crystal  system  functional  remark  mean initial-state O 1s core-level shift (CLS) in binding energy vs. the same atoms without the defect [eV]
a-InGaZnO (In:Ga:Zn = 5:1:3)  11 non-hydroxyl O atoms (those within 4 Å of the defect) at interstitial H (charge -1; as a hydroxyl; nearest metals In at 2.5 Å, In at 2.6 Å, In at 2.6 Å, In at 2.7 Å and Zn at 3.4 Å)  DFT (r2SCAN)  not checked against measurements; a learned potential made the glass; it may ionize in a larger cell; metals trap two of the electrons, and in HSE06 such forms are almost never as stable as charge +1; includes a lasting rearrangement of the glass; without the cell's charged background, about 0.2 eV higher per unit of positive charge  0.17